orthorhombic ErMn$_6$Al$_6$ (Immm, orthorhombic) / DFT-PBE / unit cell dimension a: 5.109 Å / lattice parameter b: 8.494 Å / lattice parameter c: 8.658 Å
SnSi7 (R3) / DFT-PBE (remark: without LO-TO splitting) / highest phonon wavenumber at q = 0 (without LO–TO splitting): 459 cm^-1
Ga2TeSe (R3m) / optB86b-vdW / average electron effective mass: 0.10 m0
Li2TiWF12 (R-3m, No. 166), (0001) biaxial strain, ε = -1.5% / PET-MAD-S 1.6+D3(BJ) (machine-learned potential) / E(ε) − E(0): 1.167 meV per atom / average in-plane stress (tensile positive): -0.835 GPa